Calculations on WVP₂Br₂ (P-6m2) with rev-vdW-DF2 (remark: doubtful) yield a density of states within about 0.2 eV of the Fermi energy of 0.888 states/eV per atom.
With r2SCAN, we obtain for KYHf₂O₆ (Amm2) (cell parameters taken from KLaHf₂O₆) a computed band gap E_g of 4.47 eV.
With PBEsol, we obtain for Zr₃Mo₂N₅ (R-3m) (at 2 GPa) a volumetric strain of -0.655 %.
With PBEsol, we obtain for FeCoPtNi (Pmmm) (remark: doubtful) an average Fermi velocity of 3.413 10⁵ m/s.